Simulation summary

## AgLaSrSe3 in C2/m, no. 12
r²SCAN results
average ε∞: 6.635
n_avg (long-wavelength limit, mean over directions): 2.576

## Zn2Cd2Be3Te7 in R3m, no. 160
PBEsol results
remark: doubtful
average ε∞: 8.393
average lattice thermal conductivity at 300 K: 6.760 W/mK
κL (⊥ c, 300 K): 7.892 W/mK
lattice thermal conductivity κL along c at 300 K: 4.495 W/mK
κl,avg (300 K, no isotope scattering): 7.109 W/mK
n_avg (long-wavelength limit, mean over directions): 2.897

## AuRbCs3I2Cl in Pm, no. 6
PBEsol results
average ε∞: 3.045
n_avg (long-wavelength limit, mean over directions): 1.745

## CdCuAgSiS4 in I-4, no. 82
r²SCAN results
remark: doubtful
average ε∞: 6.457
n_avg (long-wavelength limit, mean over directions): 2.541

## HfTiGe2O8 in I-4
r²SCAN+D3(BJ)-ATM results
average ε∞: 5.157
n_avg (long-wavelength limit, mean over directions): 2.271
signed birefringence (nε − nω): -0.090

## BeAg2SiSe4 in I-4
PBEsol results
remark: doubtful
average ε∞: 8.297
n_avg (long-wavelength limit, mean over directions): 2.881

## GaB4As2P2Sb in P1, no. 1
PBEsol results
average ε∞: 11.41
n_avg (long-wavelength limit, mean over directions): 3.377

## Mg2SiO4 in I-42d, no. 122
r²SCAN+D3(BJ)-ATM results
average ε∞: 2.671
n_avg (long-wavelength limit, mean over directions): 1.634
signed birefringence (nε − nω): -0.013
experimental value: Mg2SiO4 (forsterite): refractive index = 1.67 (at 589 nm, single value for birefringent crystal); Mg2SiO4 (forsterite, Pnma): size of the birefringence = 0.035 (at 589 nm, gamma minus alpha)